We ran transition-state theory on HSE06-D3(BJ)//r²SCAN+rVV10 on the etch step (*Si)SiF3 + HF(g) + H2O(g) → *SiH + H2O(g) + SiF4(g) (HF breaking the last Si-Si back bond, with H2O as the proton's relay; once the site has reacted with 2 HF) on H-terminated Si(111) with one H per top-layer Si atom (lateral cell area of 1.15 nm²) (remark: r2SCAN+rVV10 missed its lab check on barriers; a lower path may exist) and found that its log10 of the surface reaction rate constant in s⁻¹ at 25 °C, from the adsorbed state is -7.1, its log10 of the surface reaction rate constant in s⁻¹ at 250 °C, from the adsorbed state is 1.3 and its log10 of the surface reaction rate constant in s⁻¹ at 600 °C, from the adsorbed state is 5.7.
We ran transition-state theory on HSE06-D3(BJ)//r²SCAN+rVV10 with a CCSD(T) cluster correction on the reaction GeH4(g) → GeH3* + H* (dissociative adsorption) at two bonded surface atoms (bare Ge and bare Ge) on otherwise H-covered Si(110) (1.25 nm² cell) (remark: r2SCAN+rVV10 missed its lab check on barriers) and found that its log10 of the surface reaction rate constant in s⁻¹, starting from the adsorbed state, at 800 °C is 8.2.
When the reaction O-Zr(NMe2)3* + H → O-Zr(NMe2)2* + HNMe2 (ligand's removal by a hydrogen atom; following O-H* + Zr(NMe2)4 → O-Zr(NMe2)3* + HNMe2; the grafted Zr is bonded to one O and one OH of the surface) on hydroxylated (101) surface of α-cristobalite SiO<sub>2</sub>, 4.9 OH nm⁻², all single silanols (1.63 nm² slab cell) is calculated with transition-state theory on r²SCAN+rVV10 (remark: not checked against measurements; a lower path may exist; an electron probably moves on adsorption; the surface has already gained unpaired spins), the log10 of the surface reaction rate constant in s⁻¹, starting from the adsorbed state, at 100 °C is 10.2, the log10 of the surface reaction rate constant in s⁻¹, starting from the adsorbed state, at 200 °C is 10.8, the log10 of the surface reaction rate constant in s⁻¹, starting from the adsorbed state, at 300 °C is 11.1 and the log10 of the surface reaction rate constant in s⁻¹, starting from the adsorbed state, at 400 °C is 11.4.
When the reaction Sb (second layer) + Si (top layer) → Sb (top layer) + Si (second layer) (direct exchange between the top two layers; the two bonded atoms swap places directly, with no adatom or vacancy to help) on 2×1-reconstructed clean Si(001) surface at −3.0% biaxial in-plane strain (2.22 nm² slab cell) is calculated with transition-state theory on HSE06-D3(BJ)//r²SCAN+rVV10 (remark: not checked against measurements), the decadic logarithm of the kinetic constant for passing over the barrier, k in s⁻¹, at 400 °C is 7.6, the decadic logarithm of the kinetic constant for passing over the barrier, k in s⁻¹, at 600 °C is 8.9, the decadic logarithm of the kinetic constant for passing over the barrier, k in s⁻¹, at 800 °C is 9.7 and the decadic logarithm of the kinetic constant for passing over the barrier, k in s⁻¹, at 1000 °C is 10.2.
When the reaction N-HfCl2(NH2)* + NH3 → N-HfCl(NH2)2* + HCl (co-reactant's ligand exchange; following N-H* + HfCl4 → N-HfCl3* + HCl and then N-HfCl3* + NH3 → N-HfCl2(NH2)* + HCl; the grafted Hf is bonded to one N and three NH2 of the surface) on β-Si<sub>3</sub>N<sub>4</sub>(0001) surface with 6.0 NH<sub>2</sub>/nm² and 6.0 NH/nm² (1.50 nm² slab cell) is calculated with transition-state theory on ωB97M-V//r²SCAN+rVV10 (remark: r2SCAN+rVV10 missed its lab check on barriers; the products lie above the transition state), the lg(k/s⁻¹), intermediate → TS, at 300 °C is 2.7 and the lg(k/s⁻¹), intermediate → TS, at 400 °C is 4.2.